DFT results

rev-vdW-DF2 predicts that PCl3 on clean Mo(110) (coverage 0.89 per nm², reacted: split into P (on Mo) and 3 × Cl (on Mo), 3 P-Cl bonds opened) has a shortest P-Mo bond length between adsorbate and surface of 2.38 angstrom.